HSE06 hybrid DFT predicts that LiAgCuTaTe<sub>4</sub> in P222, no. 16 (remark: doubtful) has a hole mass (harmonic mean over directions) of 0.568 m_e.
MVS gives Ge<sub>2</sub>O<sub>3</sub> in R-3, no. 148 a hole mass (harmonic mean over directions) of 0.656 m_e and a median energy of the optical transitions of 8.639 eV.
DFT (PBEsol) predicts that Ga<sub>2</sub>AlAs<sub>3</sub> in P31m, no. 157 has a hole mass (harmonic mean over directions) of 0.141 m_e, a shear modulus (Hill average) of 40.89 GPa, a Young's modulus (Hill average) of 102.8 GPa, an elastic constant C11 of 130.5 GPa and an elastic constant C12 of 46.71 GPa.
r2SCAN+D4 gives a 2D form of Sb<sub>2</sub>S<sub>3</sub> (antimony trisulfide) a hole mass (harmonic mean over directions) of 1.824 m_e.
TASK predicts that CsRbSn<sub>4</sub>Br<sub>10</sub> in I422, no. 97 has a hole mass (harmonic mean over directions) of 1.967 m_e.
TASK predicts that a sheet of PbZnTe2 in P3m1 (2 layers) has a hole mass (harmonic mean over directions) of 0.929 m_e.
r2SCAN+D3(BJ) predicts that WMoS2Te2 in P2/m has a hole mass (harmonic mean over directions) of 0.787 m_e.
HSE06+D3 gives NaTaBr6 in C2/m (remark: doubtful) a hole mass (harmonic mean over directions) of 2.055 m_e.
rVV10 predicts that a 2D form of WMoSSe<sub>3</sub> in P2/m, no. 10 (1 layer) has a hole mass (harmonic mean over directions) of 0.560 m_e.
rVV10 predicts that a sheet of CoTeMoO6 in P21212 (1 layer) (remark: not the ground state) has a hole mass (harmonic mean over directions) of 8.301 m_e and a largest spin moment on one atom of 2.555 μB.
mTASK gives a 2D form of Hf<sub>2</sub>SnS<sub>4</sub>Se<sub>2</sub> in Cm, no. 8 (2 layers) a hole mass (harmonic mean over directions) of 0.399 m_e.
r2SCAN+SOC predicts that K2Mg2AsBi in P4mm (remark: doubtful) has a hole mass (harmonic mean over directions) of 0.430 m_e.
vdW-DF3-opt1 predicts that Na<sub>2</sub>TlNbO<sub>4</sub> in I-42m, no. 121 has a hole mass (harmonic mean over directions) of 1.968 m_e.
DFT-LDA gives ZnScAlSnN<sub>4</sub> in Pm, no. 6 a hole mass (harmonic mean over directions) of 0.488 m_e.
r2SCAN meta-GGA predicts that MgZn3Cd2S4Se2 in P1 has a hole mass (harmonic mean over directions) of 0.462 m_e, a median energy of the optical transitions of 6.401 eV and an energy of mixing from Mg2CdS2Se and Zn2CdS2Se in the Cmc21 structure of 3.790 meV/atom.
PBEsol+D3(BJ) gives RbLiSnCl<sub>6</sub> in P312, no. 149 (remark: doubtful) a hole mass (harmonic mean over directions) of 7.630 m_e.
vdW-DF-C09 gives CsRbPtBi<sub>2</sub> in Cmcm, no. 63 (remark: doubtful) a hole mass (harmonic mean over directions) of 0.938 m_e.
HSE06 hybrid DFT gives Sr<sub>3</sub>SeS<sub>2</sub> in P-3m1, no. 164 a hole mass (harmonic mean over directions) of 0.557 m_e.
rSCAN gives Sc<sub>2</sub>Zr<sub>2</sub>O<sub>7</sub> in C2/m, no. 12 (remark: doubtful) a hole mass (harmonic mean over directions) of 2.638 m_e.
DFT (PBEsol) predicts that SrMg2V2O8 in R3m (remark: doubtful) has a hole mass (harmonic mean over directions) of 1.928 m_e.
SG4 gives Bi<sub>2</sub>WO<sub>6</sub> (bismuth tungstate) in C2/m, no. 12 (remark: doubtful) a hole mass (harmonic mean over directions) of 1.978 m_e.
TASK predicts that PbAt<sub>2</sub> in R-3m, no. 166 has a hole mass (harmonic mean over directions) of 0.656 m_e.
r2SCAN+rVV10 predicts that a sheet of Sn2PtS6 in C2/m (2 layers) has a hole mass (harmonic mean over directions) of 0.505 m_e.
r2SCAN meta-GGA gives YAlN<sub>2</sub> in Pna2<sub>1</sub>, no. 33 a hole mass (harmonic mean over directions) of 1.106 m_e.
TM gives Al<sub>6</sub>N<sub>4</sub>AsP in Cm, no. 8 a hole mass (harmonic mean over directions) of 0.999 m_e.
r2SCAN meta-GGA predicts that LiCuAg2Cl4 in I-42m (remark: doubtful) has a hole mass (harmonic mean over directions) of 3.183 m_e.
r2SCAN meta-GGA gives RbNaHg<sub>2</sub>Br<sub>6</sub> in R-3, no. 148 (remark: doubtful) a hole mass (harmonic mean over directions) of 1.717 m_e.
r2SCAN meta-GGA gives BaSbAsO<sub>6</sub> in P312, no. 149 (remark: doubtful) a hole mass (harmonic mean over directions) of 3.125 m_e.
DFT-LDA predicts that WMoS2Se2 in Pmc21 has a hole mass (harmonic mean over directions) of 0.865 m_e.
r2SCAN meta-GGA predicts that CsFeI<sub>3</sub> in C2/m, no. 12 has a hole mass (harmonic mean over directions) of 1.680 m_e, a shear modulus (Hill average) of 4.30 GPa, a Young's modulus (Hill average) of 11.11 GPa, a highest zone-centre vibration of the computed cell of 263.4 cm⁻¹, a largest spin moment on one atom of 3.481 μB and a Poisson's ratio (Hill average) of 0.291.
BEEF-vdW predicts that AcCuTeO<sub>6</sub> in P312, no. 149 (remark: doubtful) has a hole mass (harmonic mean over directions) of 4.678 m_e.
rev-vdW-DF2 predicts that Sn<sub>4</sub>Te<sub>3</sub>S in Cmc2<sub>1</sub>, no. 36 has a hole mass (harmonic mean over directions) of 0.263 m_e and an energy of mixing from SnS and SnTe in the Pnma structure of 21.32 meV/atom.